First-principles data

crystal & space group & functional & result \\
\hline
Nb$_{3}$VS$_{8}$ & R$\bar{3}$m, No. 166 & r²SCAN+rVV10 & largest sphere-integrated spin magnetic moment 1.55 μ_B \\
Zr2Zn3 & Cmcm & DFT-r2SCAN & largest sphere-integrated spin magnetic moment 0.26 μ_B \\
HfMnAs$_{2}$ & P$\bar{6}$m2, No. 187 & DFT-r2SCAN & largest sphere-integrated spin magnetic moment 3.86 μ_B; energy of the lowest competing magnetic order relative to the lowest altermagnetic order -28 meV per magnetic atom \\
KCmS2 & R-3m & r²SCAN+rVV10 & largest sphere-integrated spin magnetic moment 6.70 μ_B \\